Computed values

Q: What does r2SCAN meta-GGA give for Mg3IrO6 in R-3?
A: The magnetic moment is 0.00 μB per atom.

Task: estimate the r²SCAN+rVV10 result for CaCuAs in P63/mmc.
Answer: magnetic moment 0.00 μB per atom

Task: estimate the r2SCAN meta-GGA result for RbSc5Te8 in C2/m.
Answer: magnetic moment 0.00 μB per atom

Q: What does r²SCANh give for wurtzite-derived Zn3WN4?
A: The magnetic moment is 0.00 μB per atom.

Q: What does r2SCAN meta-GGA give for Ni7GaAs2 in I4/mmm?
A: The magnetic moment is 0.00 μB per atom.

Task: estimate the r2SCAN meta-GGA result for LaBi2O4Br in P4/mmm.
Answer: magnetic moment 0.00 μB per atom

Task: estimate the r²SCAN+U result for Co3(AsO4)2 in P21/c.
Answer: magnetic moment 0.00 μB per atom

Task: estimate the r2SCAN meta-GGA result for YMoN3 in R3c.
Answer: magnetic moment 0.00 μB per atom

Q: What does r2SCAN meta-GGA give for In2TeS4 in I4/m?
A: The magnetic moment is 0.00 μB per atom.

Q: What does r²SCAN+rVV10 give for Al2Te2Se in Imm2?
A: The magnetic moment is 0.00 μB per atom.

Q: What does HSE06 hybrid DFT give for CoAl3O6 in R3?
A: The magnetic moment is 0.00 μB per atom.

Task: estimate the r2SCAN meta-GGA result for Y6Sb5 in C2/m.
Answer: magnetic moment 0.00 μB per atom